C6S4I4 (P-1, #2) by r2SCAN+rVV10 → formation energy 0.5 eV/atom
Ca8Mg2Zn (C2/m) by r2SCAN → elastic constant (C44) 10.5 GPa, elastic constant (C55) 7.5 GPa, elastic constant (C66) 10.1 GPa, elastic constant (C15) -2.2 GPa, elastic constant (C25) 2.1 GPa, elastic constant (C35) -0.1 GPa
Fr2RuF6 (P-3m1) by r2SCAN → energy above hull 0.0 meV/atom, density 6.16 g/cm³, formation energy with spin-orbit coupling -2.576 eV/atom
InZnRhNi (Pmmm, #47) by r2SCAN → formation energy -0.3 eV/atom
CaMnFeP2 (I-4m2) by r2SCAN → magnetic moment 0.2 μB/atom
Ca2Ir5B4 (Fmmm) by r2SCAN → calculated band gap 0.0 eV
CsNpPuCl6 (P-31c) by r2SCAN+U → formation energy -2.3 eV/atom
NiY2Ge4 (Amm2, #38) by r2SCAN → colour CIELAB (L*) 77, colour CIELAB (a*) -2, colour CIELAB (b*) 2, colour CIELAB (C*) 3